We ran DFT-r2SCAN on tetragonal Ca2AlO4 (I4/mmm) and found that its average volume per atom is 11.5 A^3/atom.
We ran DFT-r2SCAN on tetragonal Hf4FeRh3 (P4/mmm) and found that its average volume per atom is 16.9 A^3/atom.
When monoclinic CuTi2O5 (C2/c) is calculated with r²SCAN+U, the average volume per atom is 10.6 A^3/atom.
We ran DFT-r2SCAN on monoclinic K2Cu(SeO3)2 (C2/m) and found that its average volume per atom is 15.2 A^3/atom.
We ran DFT-r2SCAN on monoclinic LiSrAmTeO6 (Pc) and found that its average volume per atom is 12.4 A^3/atom.
We ran DFT-r2SCAN on tetragonal Ta4Ir5Sb5 (I-4) and found that its average volume per atom is 21.0 A^3/atom.
When orthorhombic Ca2Pt5Ga4 (Fmmm) is calculated with DFT-r2SCAN, the average volume per atom is 18.8 A^3/atom.
We ran r²SCAN+rVV10 on orthorhombic Ba2AuSnSe5 (Cmc21) and found that its average volume per atom is 28.4 A^3/atom.
We ran DFT-r2SCAN on cubic RhInSn (F-43m) and found that its average volume per atom is 21.0 A^3/atom.
We ran r²SCAN+U on La2CoRuO6 (P21/c) and found that its average volume per atom is 12.5 A^3/atom.
We ran DFT-r2SCAN on orthorhombic Cs2Nb4O11 (Imma) and found that its average volume per atom is 16.8 A^3/atom.
We ran DFT-r2SCAN on monoclinic Sc6GeSe3S2 (C2/m) and found that its average volume per atom is 19.6 A^3/atom.
When orthorhombic YCr3Fe9 (Imm2) is calculated with DFT-r2SCAN, the average volume per atom is 13.6 A^3/atom.
We ran DFT-r2SCAN on RbNa2Cd2F7 (I4/mmm) and found that its average volume per atom is 15.5 A^3/atom.
We ran DFT-r2SCAN on K2HoNpO6 (Fm-3m) and found that its average volume per atom is 15.3 A^3/atom.
We ran DFT-r2SCAN on tetragonal Hf2Pd9In (P4/mmm) and found that its average volume per atom is 15.8 A^3/atom.